{"compound": "gas-phase dissociative electron attachment e⁻ + Htfac → CF3C(OH)CHCO⁻ (rearranged) + CH3", "system": "parent molecule: trifluoroacetylacetone (enol)", "method": "PBE0-D3(BJ)//ωB97X-D3(BJ)", "remark": "not checked against measurements", "thermochemical reaction threshold ΔE(0 K) [eV]": 0.33}